ωB97M-V//r2SCAN+rVV10 run on clean a-HfO2, reaction Hf(acac)* + Hacac(g) → Hf(acac)2* + H* (on O) at a top Hf atom (originally bonded to 5 O), 1.19 nm² cell (remark: not checked against measurements; a state may be metastable; crowded by its periodic images; one patch of a glass that a learned potential made) finished: reaction energy of the ligand's uptake = -1.78 eV
HSE06-D3(BJ)//r2SCAN+rVV10 run on fluorinated (0001)-oriented alpha-phase Al2O3, fluorine areal density 15.3×10¹⁴ cm⁻², reaction Al(C2H5)* + F* + Zn(C2H5)2(g) → Al(C2H5)2* + ZnF(C2H5)(g) at a top Al atom (originally bonded to 3 O and 3 F), 1.37 nm² cell (remark: not checked against measurements) finished: reaction energy of the ligand's uptake = 2.12 eV
r2SCAN+rVV10 run on amorphous-state AlF3, reaction Al(HCOO)* + F* + HCOOH(g) → Al(HCOO)2* + HF(g) at a top Al atom (originally bonded to 5 F), 1.39 nm² cell (remark: not checked against measurements; a state may be metastable; one site of one small amorphous model) finished: reaction energy of the ligand's uptake = 0.33 eV